* tetragonal SrTiO₃, copper on the titanium site (CuTi), charge -2, spin 1/2, about C1 symmetry, nucleus: Cu with 6 O at 1.98 to 2.11 Å, part of the defect and with the most spin: DD-PBE0 on HSE06 geometries (remark: not checked against measurements; some of the distortion may be the host's own) nuclear quadrupole coupling constant e²qQ/h of ⁶³Cu -135 MHz